Computed values

Chevrel-phase Mo6LaSe8
functional: r²SCAN
length of lattice vector a: 9.576 Å
cell parameter along the c axis: 12.07 Å
experiment: a = 9.52, c = 12 Å (rhombohedral, hexagonal axes)

TiNiSb (space group F-43m), Pb substituting for Sb, 1 in 8
functional: r²SCAN
length of lattice vector a: 5.921 Å
average nearest-neighbor distance at the 4-coordinate dopant site: 2.632 Å
relative variation of the volume per atom: 0.515 %

Rh5PdMo3Zr9 (space group P-31m), middle one of the dopant pairs
functional: r²SCAN
length of lattice vector a: 8.087 Å
cell parameter along the c axis: 11.38 Å
minimum distance between the two palladium atoms: 5.692 Å

LaAgO2 (space group R-3m)
functional: HSE06
length of lattice vector a: 3.813 Å
cell parameter along the c axis: 18.52 Å
crystallographic density Dx: 5.957 g cm⁻³
mean nearest-neighbor separation: 2.142 Å
mean interatomic distance between lanthanum and its 6 nearest neighbouring atoms: 2.435 Å